Within PET-OMat-S (machine-learned potential), a W_Mo^0 center in orthorhombic WMoRu5Co in Amm2, #38 (32-atom host supercell, chemical potentials taken from the elemental phases) is found to have a defect formation energy of -0.05 eV.
Within rev-vdW-DF2, a neutral Zn-on-Ni antisite in NiZnAs in P4/nmm (24-atom cell, from the pure elements) (remark: doubtful: it includes the strain energy of another functional's geometry) is found to have a defect formation energy of 1.07 eV.
A neutral Pd vacancy in Hf3Pd4Bi2Sb2 in Fmm2 (33-atom cell, from the pure elements) was studied in HSE06 hybrid DFT (remark: doubtful: it includes the strain energy of another functional's geometry), where its defect formation energy equals 2.33 eV.
Within HSE06 hybrid DFT, a Va_Mn^0 center in hexagonal Mg2MnNi3 in P6_3/mmc, #194 (36-atom host supercell, chemical potentials taken from the elemental phases) (remark: doubtful: it includes the strain energy of another functional's geometry) is found to have a defect formation energy of 1.65 eV.
A H_i^0 center in monoclinic RbK3Cu2As2 in Pm, #6 (32-atom host supercell, chemical potentials taken from the elemental phases) was studied in r2SCAN meta-GGA, where its defect formation energy equals 0.65 eV.
Within r2SCAN meta-GGA, an Y_i^0 center in trigonal Y3RhGa3Si2 in P31m, #157 (27-atom host supercell, chemical potentials taken from the elemental phases) is found to have a defect formation energy of 5.66 eV.
Within PBEsol+D3(BJ), a Ca_i^0 center in orthorhombic Na3Ca2BiO6 in Fddd, #70 (24-atom host supercell, chemical potentials taken from the elemental phases) (remark: doubtful: it includes the strain energy of another functional's geometry) is found to have a defect formation energy of -2.87 eV.
Within SCAN, a Sn_Zn^0 center in orthorhombic zinc metastannate in Pnc2, #30 (40-atom host supercell, chemical potentials taken from the elemental phases) (remark: doubtful: it includes the strain energy of another functional's geometry) is found to have a defect formation energy of 2.06 eV.
Within DFT (PBEsol), a Va_Ni^0 center in cubic Ni3CuAl4 in Im-3m, #229 (32-atom host supercell, chemical potentials taken from the elemental phases) is found to have a defect formation energy of 1.33 eV.
A Ca_i^0 center in cubic Rb2CaCdF6 in Fm-3m, #225 (40-atom host supercell, chemical potentials taken from the elemental phases) was studied in r2SCAN meta-GGA, where its defect formation energy equals 3.84 eV.
A neutral Zn-on-Al antisite (next to 6 Al and 6 Zn) in Zn2Al3 in P-3m1 (35-atom cell, Al-rich) was studied in r2SCAN meta-GGA, where its defect formation energy equals -0.05 eV.
A Va_Br^0 center in cubic potassium hexabromoiridate(IV) in Fm-3m, #225 (36-atom host supercell, chemical potentials taken from the elemental phases) was studied in MS-B86bl (remark: doubtful: it includes the strain energy of another functional's geometry), where its defect formation energy equals 0.69 eV.
A Va_Ge^0 center (site 3 of 7) in trigonal Sn7Ge7Si2 in P3m1, #156 (48-atom host supercell, chemical potentials taken from the elemental phases) was studied in r2SCAN meta-GGA (remark: doubtful), where its defect formation energy equals 1.76 eV.
A neutral Na vacancy (site 5 of 5) in Na4NiTeO6 in P-1 (48-atom cell, from the pure elements) was studied in r2SCAN meta-GGA, where its defect formation energy equals 3.28 eV.
Within HSE06 hybrid DFT, a Va_Se^0 center (site 3 of 6) in beta-KP2SbSe6 (40-atom host supercell, chemical potentials taken from the elemental phases) is found to have a defect formation energy of 1.01 eV.
Within WC, a neutral Mg interstitial in MgFe2P2O8 in P1 (26-atom cell, from the pure elements) (remark: doubtful: it includes the strain energy of another functional's geometry) is found to have a defect formation energy of -1.59 eV.
A neutral Al vacancy (site 1 of 2) in In2GaAlSb4 in Pm (32-atom cell, from the pure elements) was studied in r2SCAN meta-GGA (remark: doubtful), where its defect formation energy equals 2.58 eV.
Within DFT (PBEsol), a neutral Cu vacancy in KCu4S3 in P4/mmm (32-atom cell, from the pure elements) is found to have a defect formation energy of 0.34 eV.
An Al_Ga^0 center in tetragonal CrGaAl2 in I4/mmm, #139 (32-atom host supercell, chemical potentials taken from the elemental phases) was studied in DFT-LDA (remark: doubtful: it includes the strain energy of another functional's geometry), where its defect formation energy equals -0.10 eV.
A neutral Au vacancy (site 2 of 3) in Au5Ag6Sn in Immm (36-atom cell, from the pure elements) was studied in DFT-LDA (remark: doubtful: it includes the strain energy of another functional's geometry), where its defect formation energy equals 1.58 eV.
Within SOGGA, an Al_Ga^0 center (site 4 of 4) in rhombohedral Ga4AlAs4Sb in R3m, #160 (30-atom host supercell, chemical potentials taken from the elemental phases) (remark: doubtful: it includes the strain energy of another functional's geometry) is found to have a defect formation energy of -0.12 eV.
A Va_Bi^0 center (next to 2 Se and 4 Te) in a sheet of Bi4Sb2SeTe8 (30-atom host supercell, chemical potentials taken from the elemental phases) was studied in DFT (PBEsol) (remark: doubtful: the cell, or its vacuum, may be too small for this result), where its defect formation energy equals 1.96 eV.
A Ni_Fe^0 center (next to 1 Co and 11 Ni) in monoclinic Fe4CoNi11 in C2/m, #12 (48-atom host supercell, chemical potentials taken from the elemental phases) was studied in r2SCAN meta-GGA, where its defect formation energy equals 0.70 eV.
Within PET-MAD-S 1.6 (machine-learned potential), a Va_La^0 center (next to 2 Ir) in orthorhombic La5IrGa2 in Pbam, #55 (32-atom host supercell, chemical potentials taken from the elemental phases) is found to have a defect formation energy of 1.75 eV.